DFT results

Compound; Symmetry; Theory; Formation energy [eV/atom]
orthorhombic CsUO3I; #63; DFT-r2SCAN; -2.76
hexagonal Zr6CoCd2; #189; DFT-PBE; -0.14